First-principles data

Compound, Space group, System, Method, Remark, Result
ZnF2(110) with an extra ZnF2 formula unit, -, "ligand transfer F* + AlCl(CH3)2 → CH3* + AlFCl(CH3), which hands CH3 to the added Zn atom (originally bonded to 5 F), 1.65 nm² cell", RPBE//r2SCAN+rVV10, not checked against measurements, energy of the most strongly bound state found relative to the separated reactants -2.58 eV
(10-10) LaCl3, -, "reaction La(SCH3)2* + Cl* → La vacancy + LaCl(SCH3)2(g) at a top La atom (originally bonded to 8 Cl), 1.96 nm² cell", RPBE//r2SCAN+rVV10, not checked against measurements, desorption energy (E_des) of the etch product 2.72 eV
Sn-O bond breaking by HF(aq) plus H3O⁺(aq) in SnO2 modeled as a Sn(OH)3-OSn(OH)3 cluster, -, "3 further explicit waters, etchant at 1 mol/L, its parts already together, an alternative to the lowest path found, a path on which the metal first binds the new group", r2SCAN-D4/SMD//B3LYP-D4, "this method missed its lab check; the metal has fewer neighbors than in many solids, so may react far more easily than its film; the metal may hold too few waters; ωB97M-V's barriers on metals are below measured ones; forms with a further bridge, which can be much lower, were left out", "overall free-energy barrier ΔG‡ (25 °C, largest climb from the reactants or any earlier minimum) 44.6 kJ mol⁻¹"
a (100) superlattice of anatase TiO2 and HfO2, -, "3 and 1 cation planes in turn, stress-free, space group P21/m, the ideal anatase cell's axes, single domain at 0 K and fixed strain", LDA, the same calculation in r2SCAN+rVV10 missed its lab check, average total (electronic + ionic) dielectric constant 50.0; static ε_r normal to the layers 70.9; static ε_r (E ∥ a) 71.0; static permittivity in the b direction 55.3; total (ionic + electronic) dielectric constant in the c direction 23.6
GaAs, -, "Au at an interstitial site (Au_i), charge +1, no free-carrier scattering, 1e20 defects/cm³", r2SCAN + T-matrix and Boltzmann transport, this method missed its lab check on dopants that give free carriers; the defect's scattering is probably a little low, LTC at 300 K with a 20 nm boundary MFP 5.04 W/m-K; LTC at 300 K with a 100 nm boundary MFP 8.60 W/m-K; LTC at 300 K with a 1000 nm boundary MFP 12.3 W/m-K
"fluorinated α-Al2O3(1-102) (8.2 nm⁻² terminal F, 8.2 nm⁻² bridging F)", -, "surface F atom (bonded to 2 Al; 0.1 Å below the adsorbate-free surface's top heavy atom) beside reacted HfCl4 (split into Cl3Hf (on F) and Cl (on Al)), coverage 0.82 per nm²", r2SCAN on r2SCAN+rVV10 geometries, "the surface is metastable, as it has a lower form; other products may be lower", ground-state Bader charge of F -0.86 e; Bader charge of F with the core hole (hole charge included) -0.04 e
reaction 3 Rh(Me-amd)(CO)2(g) + 2 Si2H6(g) → Rh3Si4(s) + 3 CH3NCCH2(g) + 3 HCN(g) + 6 CO(g) + 21/2 H2(g), -, "Me-amd: N,N'-dimethylacetamidinate", optB88-vdW//rev-vdW-DF2, "this method missed its lab check, putting depositions too far uphill", "reaction energy without zero-point or thermal corrections 8.32 eV; ΔG_rxn (200 °C, each gas at 1 bar) -4.51 eV; ΔG_rxn (300 °C, each gas at 1 bar) -6.77 eV; ΔG_rxn (400 °C, each gas at 1 bar) -9.04 eV"
bare Cu(100), -, "C atom (in C5MoO5; bonded to O and Mo, and to Cu of the surface; one of 4 alike) of reacted Mo(CO)6 (split into C5MoO5 (on Cu) and CO (on Cu)), coverage 0.99 per nm²", r2SCAN on r2SCAN+rVV10 geometries, other products may be lower, ground-state Bader charge of C 0.79 e; Bader charge of C with the core hole (hole charge included) 0.14 e; Bader electrons gained by the adsorbate upon core-hole creation (overestimates the charge transfer) 0.93
hexagonal BN, "P63mc, No. 186", "wurtzite structure, in tension along [0001], other stresses relaxed", r²SCAN, not checked against measurements, engineering tensile strain at peak stress 8.8 %
amorphous oxide of Ga and Zn in the atomic ratio 1:5, -, "O atom (bonded to 4 Zn; 3.01 Å from the defect) at interstitial H (charge -1; as a hydroxyl; nearest metals Zn at 2.2 Å, Zn at 2.3 Å, Zn at 2.3 Å, Zn at 2.4 Å and Zn at 2.5 Å)", HSE06 on r2SCAN geometries, "such values missed their lab check; a learned potential made the glass; it may ionize in a larger cell; metals trap two of the electrons, and in HSE06 such forms are almost never as stable as charge +1", C_Q(¹⁷O) 1.54 MHz
"aminated monoclinic HfO2(001), with 3.8 bridging NH2 and 3.8 bridging OH per nm², after adding 3.8 HF per nm²", -, "one impact of a neutral 50 eV Ar atom, incident along the normal, on a line that passes 0.12 Å from F 0.3 Å above the top and 1.94 Å from Hf 0.8 Å below the top, slab at 0 K, at the moment of the greatest force on the projectile", RPBE on r2SCAN geometries, "not checked against measurements; one trajectory, not a mean", potential energy relative to the slab at rest and the projectile at infinity 18.41 eV
amorphous InGaZnO_x (In/Ga/Zn molar ratio 1/3/6), -, "O atom (bonded to 2 In and 2 Zn; 2.66 Å from the defect) at an O vacancy holding two H (charge 0; as two H on metals; the missing O was bonded to 3 In and 1 Zn; nearest metals Zn at 2.3 Å, In at 2.3 Å, In at 2.4 Å, In at 2.5 Å and In at 3.0 Å)", LAK on r2SCAN geometries, such values missed their lab check; a learned potential made the glass, C_Q(¹⁷O) 3.12 MHz
reaction 31 Ni(acac)2(g) + 12 SiHCl3(g) + 43 H2(g) → Ni31Si12(s) + 62 CH2CCHCCH(g) + 36 HCl(g) + 124 H2O(g), -, acac: acetylacetonate, rev-vdW-DF2, "this method missed its lab check, putting depositions too far uphill", "reaction energy without zero-point or thermal corrections 240.82 eV; ΔG_rxn (200 °C, each gas at 1 bar) 115.34 eV; ΔG_rxn (300 °C, each gas at 1 bar) 90.83 eV; ΔG_rxn (400 °C, each gas at 1 bar) 66.55 eV"
the reaction Sc(MeCp)3* → Sc(cyclo[C(CH2)CHCHCHCH])(MeCp)2* + H* on Sc/Si-terminated ScSi(010) (axes c < a < b), -, -, r2SCAN+rVV10//rev-vdW-DF2, "this method puts whole depositions too far uphill; an adsorbed state has a lower form, perhaps behind a barrier; an adsorbate's ring lies on the surface, and has nearly left its metal", "reaction energy relative to isolated adsorbed species, without coadsorbate interactions -1.12 eV"
InGaZnO4 in the amorphous state, -, O atom (of those within 4 Å) whose 1s level changes most at an O vacancy (charge +2), r2SCAN with half a core hole, such values missed their lab check; a learned potential made the glass; some sites include a lasting rearrangement of the glass, "O K-edge XANES centre-of-gravity shift relative to the defect-free host at the same atom, averaged over the 11 sites coordinated by 1 In, 1 Ga and 2 Zn -0.19 eV"
(100) LiF, -, "ligand transfer F* + HI → I* + HF, which hands I to a top Li atom (originally bonded to 5 F), 1.18 nm² cell", RPBE//r2SCAN+rVV10, not checked against measurements; the ligand ends on another atom, "overall reaction energy, separated reactants to separated products 0.62 eV"
"SiMe3Cl adsorbed on bare diamond(100), with symmetric dimers (2×1)", -, "coverage 0.99 per nm², intact", r2SCAN+rVV10, "a lower magnetic state wasn't used; at best metastable, as a reacted form is lower in r2SCAN+rVV10", "slab deformation energy 0.00 eV; adsorbate strain energy (distortion/interaction analysis) 0.00 eV; interaction energy (E_int) of the distorted fragments, adsorbate and surface -0.46 eV; ΔE_c,nl on adsorption (nonlocal dispersion term) -0.36 eV"
α-cristobalite SiO2(101) with 4.9 Cl per nm², -, "etch step (*O)3SiCl + HF(g) + H2O(g) → (*O)2SiClF + *OH + H2O(g) (HF breaking the Si-O back bond, with H2O as the proton's relay), 1.63 nm² cell", HSE06-D3(BJ)//r2SCAN+rVV10 with a CCSD(T) cluster correction, r2SCAN+rVV10 missed its lab check on barriers; a better way to the gas may need less, "overall barrier height (greatest energy of any state above any preceding one, desorption steps included) 1.31 eV"
"a 6-atom Zn cluster on θ-TaN(0001), with a full layer of NH in the places of the next N", -, unreacted with the surface, RPBE, the same calculation in r2SCAN+rVV10 missed its lab check; an idealized termination, "total energy difference, heaped or upright configuration minus flat-lying configuration 0.13 eV"
amorphous In-Ga-Zn oxide (In:Ga:Zn = 3:2:1), -, "O atom (neighbours Ga at 1.94 Å (which has 4 O), In at 2.13 Å (5 O), In at 2.17 Å (4 O), In at 2.24 Å (6 O)), defect-free, quenched sample 2, 1 eV broadening, energy scale calibrated to ZnO's measured peak", r2SCAN with a full core hole, not checked against measurements; a learned potential made the glass, "maximum cross-section σ_max of the 1st of 3 O K-edge absorption peaks 0.96 Mb; oxygen K-edge photoabsorption cross section at peak 2 of 3 1.30 Mb; O K-edge XAS peak height (absolute cross section, 3rd of 3 peaks) 0.37 Mb"
HfZrO4, "Pc, No. 7", "Sc–vacancy complex (Sc_Hf–V_O), polar orthorhombic phase, Hf and Zr in alternate (001) planes, charge 0, spin 1/2, on the O site with 2 Hf and 1 Zr at a mean 2.11 Å, about C1 symmetry, nucleus: Zr with 7 O at 2.04 to 2.28 Å, 3.54 Å from the atom with the most spin", r2SCAN on HSE06 geometries, the isotropic part is numerically unsure by about 3 MHz; the isotropic part lacks core polarization; in a test radical the isotropic part was over 25% off the all-electron value, a_iso(⁹¹Zr) -10.6 MHz
"Mo(110), with half a layer of O in threefold hollows (2×1)", -, "C atom (in C12H10Co2O6; bonded to 3 C and Co) of reacted dicobalt hexacarbonyl tert-butylacetylene (rearranged), coverage 0.55 per nm²", r2SCAN ΔSCF on r2SCAN+rVV10 geometries, not checked against measurements; other products may be lower, "core-level C 1s binding-energy shift (relative to C bonded to 2 C and 2 Co in gaseous CCTBA, after adding the adsorbate-free surface's work function) -0.77 eV; initial-state part of the C 1s shift (relative to C bonded to 2 C and 2 Co in gaseous CCTBA, after adding the adsorbate-free surface's work function) 0.58 eV; final-state (screening) part of the C 1s shift (relative to C bonded to 2 C and 2 Co in gaseous CCTBA, after adding the adsorbate-free surface's work function) -1.35 eV"
bare Rh(111), -, "surface Rh atom (bonded to 9 Rh, and to O of the adsorbate; level with the adsorbate-free surface's top heavy atom; one of 3 alike) beside the adsorbed product of the step H2O → OH* + H* (H2O dissociates at a bond to H), coverage 1.01 per nm²", r2SCAN on r2SCAN+rVV10 geometries, the product may have lower forms, ground-state Bader charge of Rh 0.12 e; Bader charge of Rh with the core hole (hole charge included) 0.00 e
otherwise H-covered Si(001)-2×1, -, "reaction Ge2H5* + H* → GeH2* + GeH4(g) (elimination from an adsorbed fragment; the group's GeH3 leaves with the other site's H, and its Ge atom bonds to that site) at the two atoms of one dimer (Si-Ge2H5 and Si-H), 2.36 nm² cell", RPBE//r2SCAN+rVV10, not checked against measurements; other bonds change too, "ΔE_rxn (to separated products) 1.24 eV; reaction energy to the adsorbed products, before desorption 1.45 eV; energy of desorption of the volatile reaction product -0.21 eV"
Si interstitial near the SiO2/Si3N4 interface, -, "2.4 Å into the amorphous Si3N4 from interface 1, bonded to 2 N + 1 O + 1 Si at charge +2, bonded to 2 N + 1 Si at charge -2", HSE06, one site in one model; a metastable level; includes a wider rearrangement of the stack; the defect moves or rebonds away from this site; its depth differs with its charge; this method missed its lab check, "ε(-1/-2) − E_VBM, a-SiO2 5.69 eV; energy from the -1/-2 transition level up to the amorphous SiO2 CBM 1.78 eV"
germanium (100) surface in the 2×1 reconstruction with one hydrogen atom at each end of every dimer, -, "etch step Br2(g) → Br (held as an anion, near the surface but with no covalent bond to it) + Br (on a further Ge and a further Ge), with the surface's Ge-Ge parted (the first reaction of Br2 near the Ge-Ge back bond of (*Ge)2GeBr2; once the site has reacted with 1 HBr), 1.28 nm² cell", r2SCAN+rVV10, "its k-points omit Γ, so the gap may be too wide", "E_HOMO (slab, before reaction, vs. vacuum) -5.23 eV; lowest unoccupied orbital energy of the initial slab on the absolute vacuum scale -3.74 eV"
WO3 in the amorphous state, -, "reaction W-O + H2S → W-SH + H-O of one molecule with one W-O bond, at one 1.7 Å bond picked for a low product, with the attacked W bonded to 4 O, and the leaving O to 1 W", PBE0-D3(BJ) on r2SCAN+rVV10 geometries, "barely checked against measurements; a learned potential made the glass; its cells are open ones, with large voids; probably about 0.2 eV too low, to judge by coupled cluster on molecules; the search is unsure in glasses with a metal; the attacked bond doesn't fully break", TS energy (relative to the isolated molecule and bare glass) 0.49 eV
dissociation of adsorbed SiI3N(C(CH3)(NCH(CH3)2))(CH(CH3)2) into adsorbed iPr-amd and adsorbed SiI3 on the Ni/Si-terminated NiSi(010) surface (axes b < a < c), -, "iPr-amd: N,N'-diisopropylacetamidinate", RPBE//rev-vdW-DF2, "the surface itself rearranges; a lower, chelated state may have been missed; a lower path, on which other bonds change too, may exist; may include a sideways shift of the top layer, which this method favours; only an estimate, as no saddle converged; further bonds break past the saddle; the reactant is unbound in this method, so this means little", "intrinsic activation energy of the surface step, from the adsorbed reactant 1.56 eV"
elementary step SiF3I* + * → SiF2I* + F* on Mo5Si3(110) with Si termination, -, -, rev-vdW-DF2, not checked against measurements, "reaction energy relative to isolated adsorbed species, without coadsorbate interactions -0.62 eV"
the gas-phase dissociative ionization e⁻ + PdCpH → PdH + Cp⁺ + 2 e⁻, -, -, r2SCAN-D4//ωB97X-D3(BJ), not checked against measurements, thermodynamic threshold (T = 0 K) 10.31 eV
rhombohedral LaAlO3, -, "interstitial Br (Br_i) diffusion, path: the lowest for long-range travel, charge -1", r²SCAN, "rough, as the host's stress is far from linear; a rival form or path lies close; an unconfirmed saddle; it may have changed its form; not checked against measurements", diffusion barrier at -2% equibiaxial strain in the (001) plane 1.535 eV; E_m under [100] uniaxial stress at -1% strain (most favourable orientation) 1.608 eV; E_m under [100] uniaxial stress at +1% strain (most favourable orientation) 1.711 eV
bixbyite In2O3, Ia-3, "Co on In's site, charge -1, spin 3/2, on the In site with 6 O at a mean 2.19 Å, about C2 symmetry, nucleus: In with 6 O at 2.16 to 2.21 Å, 3.78 Å from the atom with the most spin, mean of 2 alike", DD-PBE0 on HSE06 geometries, -, ¹¹⁵In nuclear quadrupole coupling constant 155 MHz; atomic spin population (Voronoi partitioning) 0.002 electrons